DFT results

1. orthorhombic SnGe$_{3}$ (space group Cmcm), neutral Sn vacancy, 32-atom cell: rSCAN near-Fermi-level density of states (DOS, window half-width ≈ 0.4 eV) 0.154 states/eV per atom
2. monoclinic Ta$_{5}$C$_{2}$N$_{3}$ (space group Cm), Zr atom occupying a Ta lattice site (site 5 of 5), 1 in 15: GGA-PBEsol near-Fermi-level density of states (DOS, window half-width ≈ 0.4 eV) 0.470 states/eV per atom
3. Ti2In5 (space group P4/mbm), Sn substituting for Ti, 1 in 8: GGA-PBEsol near-Fermi-level density of states (DOS, window half-width ≈ 0.4 eV) 0.632 states/eV per atom
4. tetragonal Pd$_{6}$ZnSi(100) (space group I4/mmm), 10.1 Å film: r2SCAN meta-GGA work function Φ 4.9 eV
5. tetragonal Ag$_{2}$Cu$_{5}$(001) (space group I4/mmm), 11.9 Å film: r2SCAN meta-GGA average distance from each atom to its closest neighbor 2.530 Å, distance between the top and bottom atomic planes of the slab 9.608 Å, min. internuclear distance 2.464 Å
6. orthorhombic Au$_{4}$AgCu$_{2}$ (space group Pbam), neutral Au antisite on the Ag site, 28-atom cell: r2SCAN meta-GGA near-Fermi-level density of states (DOS, window half-width ≈ 0.4 eV) 0.298 states/eV per atom
7. monoclinic CdSnZnO$_{3}$ (space group P2$_{1}$/m): SevenNet-l3i5 (machine-learned potential) ΔE$_{f}$ -1.1 eV per atom
8. tetragonal Sc$_{2}$Ti$_{2}$Ge$_{2}$N (space group I4/mmm): GGA-PBEsol cell volume per atom 16 A^3/atom